## NiAgCu$_{6}$ [P2/m], at 7.5 GPa
r2SCAN+rVV10 results
DOS within ~0.2 eV of E$_{F}$: 0.332 states/eV per atom

## YB$_{6}$ [Pm-3m], +2% uniaxial deformation along [111]
mBEEF results
DOS within ~0.2 eV of E$_{F}$: 0.117 states/eV per atom
strain energy per atom: 1.171 meV per atom
tension-positive uniaxial stress: 1.870 GPa